Calculations on the etch step (*O)2Si(CH3)2 + HF(g) + HF(g) → (*O)2SiF(CH3) + CH4(g) + HF(g) (HF replacing CH3, with a second HF as the proton's relay) on amorphous SiO2 with 4.1 Si-CH3 per nm² (at the Si that starts bonded to O at 1.64, O at 1.65, C at 1.84 and C at 1.85 Å, whose 1.85 Å bond breaks, 1.45 nm² cell) with HSE06-D3(BJ)//r²SCAN+rVV10 with a ωB97M-V cluster correction (remark: r2SCAN+rVV10 missed its lab check on barriers; may include the release of crowding strain; one patch of a glass that a learned potential made; one site of one small amorphous model) yield an activation barrier (from the adsorbed state) of 2.20 eV, a transition-state energy (relative to the separated reactants) of 1.38 eV and a reverse barrier (from the adsorbed products) of 3.47 eV.